At the DD-PBE0 on HSE06 geometries level, La on Zr's site next to N on O's site in ZrSiO4 (I41/amd) (charge 0, spin 1, about Cs symmetry) (remark: the ground state is unsure) shows a sum of La atomic spin populations of 0.02 electrons, a sum of N atomic spin populations of 1.70 electrons, a sum of O atomic spin populations of 0.30 electrons, a sum of Si atomic spin populations of 0.00 electrons and a sum of Zr atomic spin populations of -0.02 electrons.
At the HSE06 level, a manganese-for-lanthanum substitution in hexagonal La₂O₃ (P3̄m1, trigonal) (q = 0, S = 2, approximate C1 symmetry) shows a sum of La atomic spin populations of 0.02 electrons, a sum of Mn atomic spin populations of 3.83 electrons and a sum of O atomic spin populations of 0.15 electrons.